Computed values

We ran transition-state theory on r²SCAN+rVV10 on the reaction MoCl5 → MoCl4* + Cl* at a full inhibitor layer of pinacolborane (bound by HBpin → BC6H12O2* + ½ H2; 2.6 per nm²), less one molecule per cell, on bare molybdenum(110) (lateral cell area 1.54 nm², under 10 Pa of gas) (remark: not checked against measurements; an upper limit; other bonds change too; with estimated vibrations) and found that its log10 of the net rate per site in s⁻¹, ignoring competing reactions (250 °C) is 4.1, its log10 of the net rate per site in s⁻¹, ignoring competing reactions (400 °C) is 4.1 and its log10 of the net rate per site in s⁻¹, ignoring competing reactions (550 °C) is 4.0.
We ran transition-state theory on rev-vdW-DF2//r²SCAN+rVV10 on the reaction [C4H9S]* + Ru(tmm)(CO)3 → [C4H9S]Ru(tmm)(CO)2* + CO (Ru(tmm)(CO)3 = tricarbonyl(trimethylenemethane)ruthenium) at a full inhibitor layer of butanethiol (bound by BuSH → C4H9S* + ½ H2; 6.1 per nm²) on bare Cu(111) (1.48 nm² cell, gas at 10 Pa) (remark: not checked against measurements; from a constrained structure, not a true saddle; the final products' energy is unknown; with estimated vibrations) and found that its log10 of the net rate per site in s⁻¹, ignoring competing reactions (150 °C) is -90.7, its log10 of the net rate per site in s⁻¹, ignoring competing reactions (250 °C) is -73.6 and its log10 of the net rate per site in s⁻¹, ignoring competing reactions (350 °C) is -61.9.
When the reaction Ru(chd)(CO)2* + H2 → Ru(chd)(CO)(H2)* + CO on β-Si3N4(0001) with 6.0 OH and 6.0 NH per nm², carrying the product of Ru(chd)(CO)3 → Ru(chd)(CO)2* + CO (lateral cell area 1.50 nm², under 10 Pa of gas) is calculated with transition-state theory on optB88-vdW//r²SCAN+rVV10 (remark: not checked against measurements; the reference surface relaxed to a lower form; the slab has a lower form; with estimated vibrations), the log10 of the net rate per site in s⁻¹, ignoring competing reactions (150 °C) is -16.3, the log10 of the net rate per site in s⁻¹, ignoring competing reactions (250 °C) is -12.6, the log10 of the net rate per site in s⁻¹, ignoring competing reactions (350 °C) is -10.1 and the log10 of the net rate per site in s⁻¹, ignoring competing reactions (450 °C) is -8.2.
We ran transition-state theory on HSE06-D3(BJ)//r²SCAN+rVV10 on the reaction O-H* + LaCp3 → O-La(C5H5)2* + CpH (LaCp3 = tris(cyclopentadienyl)lanthanum) at a full inhibitor layer of (dimethylamino)trimethylsilane (bound by SiMe3(NMe2) + H* → SiC3H9* + C2H7N; 2.8 per nm²), less one molecule per cell, on a-SiO2 slab with 4.1 surface OH per nm² (lateral cell area 1.45 nm², under 10 Pa of gas) (remark: not checked against measurements; one patch of a glass that a learned potential made; the slab has a lower form; with estimated vibrations) and found that its log10 of the net rate per site in s⁻¹, ignoring competing reactions (150 °C) is 0.7, its log10 of the net rate per site in s⁻¹, ignoring competing reactions (250 °C) is 0.2 and its log10 of the net rate per site in s⁻¹, ignoring competing reactions (350 °C) is -0.2.
When the reaction Ru(tmm)(CO)3 → Ru(tmm)(CO)2* + CO (Ru(tmm)(CO)3 = tricarbonyl(trimethylenemethane)ruthenium) at a full inhibitor layer of aniline (bound by aniline → C6H6N* + H*; 2.7 per nm²) on bare a-Al2O3 (lateral cell area 1.11 nm², under 10 Pa of gas) is calculated with transition-state theory on HSE06-D3(BJ)//r²SCAN+rVV10 (remark: not checked against measurements; an unconfirmed saddle; one patch of a glass that a learned potential made; with estimated vibrations), the log10 of the net rate per site in s⁻¹, ignoring competing reactions (150 °C) is -20.5, the log10 of the net rate per site in s⁻¹, ignoring competing reactions (250 °C) is -16.5 and the log10 of the net rate per site in s⁻¹, ignoring competing reactions (350 °C) is -13.7.
When the reaction Ru(tmm)(CO)3 → Ru(tmm)(CO)2* + CO (Ru(tmm)(CO)3 = tricarbonyl(trimethylenemethane)ruthenium) on NH2/H-terminated Si(100)-(2×1) (one of each per dimer, all NH2 on the same side of the dimer row) (lateral cell area 1.18 nm², under 10 Pa of gas) is calculated with transition-state theory on HSE06-D3(BJ)//r²SCAN+rVV10 (remark: r2SCAN+rVV10 missed its lab check on sticking probabilities), the log10 of the net rate per site in s⁻¹, ignoring competing reactions (150 °C) is -15.0, the log10 of the net rate per site in s⁻¹, ignoring competing reactions (250 °C) is -12.2, the log10 of the net rate per site in s⁻¹, ignoring competing reactions (350 °C) is -10.2 and the log10 of the net rate per site in s⁻¹, ignoring competing reactions (450 °C) is -8.7.
When the reaction [C5H14NSi]* + Si2Cl6 → Cl* + [C5H14NSi]Si(SiCl3)Cl2* at a full inhibitor layer of (dimethylamino)trimethylsilane (bound by SiMe3(NMe2) → SiC5H14N* + ½ H2; 2.0 per nm²) on bare tungsten(110) (lateral cell area 1.48 nm², under 10 Pa of gas) is calculated with transition-state theory on r²SCAN+rVV10 (remark: not checked against measurements; an unconfirmed saddle; the product can fall back, so it assumes a further step that takes 1 s; with estimated vibrations), the log10 of the net rate per site in s⁻¹, ignoring competing reactions (250 °C) is -13.2, the log10 of the net rate per site in s⁻¹, ignoring competing reactions (400 °C) is -13.5 and the log10 of the net rate per site in s⁻¹, ignoring competing reactions (550 °C) is -13.6.
When the reaction HfI4 → HfI4* (between the inhibitors) at a full inhibitor layer of (dimethylamino)trimethylsilane (bound by SiMe3(NMe2) + H* → SiC3H9* + C2H7N; 2.5 per nm²), less one molecule per cell, on a-HfO2 slab with 6.7 surface OH per nm² (lateral cell area 1.19 nm², under 10 Pa of gas) is calculated with transition-state theory on rev-vdW-DF2//r²SCAN+rVV10 (remark: not checked against measurements; a higher saddle may lie on the way; a lower path may exist; from a constrained structure, not a true saddle; one patch of a glass that a learned potential made; the top may be a constrained point on the way into the layer; with estimated vibrations), the log10 of the net rate per site in s⁻¹, ignoring competing reactions (250 °C) is 0.3 and the log10 of the net rate per site in s⁻¹, ignoring competing reactions (350 °C) is -1.2.
We ran transition-state theory on r²SCAN+rVV10 on the reaction C5H14NSi* → CH2* + C4H12NSi* at a full inhibitor layer of (dimethylamino)trimethylsilane (bound by SiMe3(NMe2) → SiC5H14N* + ½ H2; 2.2 per nm²) on bare Ru(10-10) (0.92 nm² cell) (remark: this method missed its lab check on layers' densities and losses; faster ways of decomposing weren't searched; r2SCAN+rVV10's magnetism here may be an artefact; the product can fall back, so it assumes a further step that takes 1 s; the products may lie far above their lowest places; with estimated vibrations) and found that its log10 of the net rate per site in s⁻¹, ignoring competing reactions (150 °C) is 3.0, its log10 of the net rate per site in s⁻¹, ignoring competing reactions (250 °C) is 2.3, its log10 of the net rate per site in s⁻¹, ignoring competing reactions (350 °C) is 1.7 and its log10 of the net rate per site in s⁻¹, ignoring competing reactions (450 °C) is 1.3.
When the reaction [C6H6N]* + WCl5 → Cl* + [C6H6N]WCl4 at a full inhibitor layer of aniline (bound by aniline → C6H6N* + ½ H2; 4.5 per nm²) on TiN (100), bare (lateral cell area 1.78 nm², under 10 Pa of gas) is calculated with transition-state theory on rev-vdW-DF2//r²SCAN+rVV10 (remark: not checked against measurements; from a constrained structure, not a true saddle; in the adsorbed product the ligand only bridges to the surface; its electronic state is in doubt; the adsorbed precursor is ionized, so this holds only at about one per cell; the separated products may be too high; the top may be a constrained point on the way into the layer; with estimated vibrations), the log10 of the net rate per site in s⁻¹, ignoring competing reactions (250 °C) is -16.1, the log10 of the net rate per site in s⁻¹, ignoring competing reactions (400 °C) is -13.0 and the log10 of the net rate per site in s⁻¹, ignoring competing reactions (550 °C) is -11.1.
We ran transition-state theory on rev-vdW-DF2//r²SCAN+rVV10 on the reaction MoCl5 → MoCl4* + Cl* at a full inhibitor layer of trimethoxy(propyl)silane (bound by Si(nPr)(OMe)3 + H* → SiC5H13O2* + CH4O; 1.6 per nm²) on a-Ta2O5 slab with 4.7 surface OH per nm² (lateral cell area 1.27 nm², under 10 Pa of gas) (remark: not checked against measurements; from a constrained structure, not a true saddle; in the adsorbed product the ligand only bridges to the surface; no saddle was found; one patch of a glass that a learned potential made; the product can fall back, so it assumes a further step that takes 1 s; the slab has a lower form; with estimated vibrations) and found that its log10 of the net rate per site in s⁻¹, ignoring competing reactions (250 °C) is -4.7, its log10 of the net rate per site in s⁻¹, ignoring competing reactions (400 °C) is -6.7 and its log10 of the net rate per site in s⁻¹, ignoring competing reactions (550 °C) is -7.9.
We ran transition-state theory on rev-vdW-DF2//r²SCAN+rVV10 on the reaction O-H* + MoO2Cl2 → O-MoO2Cl* + HCl on hydroxylated rutile SnO2(110), with 4.7 terminal OH and 4.7 bridging OH per nm² (lateral cell area 1.29 nm², under 10 Pa of gas) (remark: this method missed its lab check on sticking probabilities; sensitive to the slab's thickness) and found that its log10 of the net rate per site in s⁻¹, ignoring competing reactions (150 °C) is -0.1, its log10 of the net rate per site in s⁻¹, ignoring competing reactions (250 °C) is -0.2, its log10 of the net rate per site in s⁻¹, ignoring competing reactions (350 °C) is -0.2 and its log10 of the net rate per site in s⁻¹, ignoring competing reactions (450 °C) is -0.2.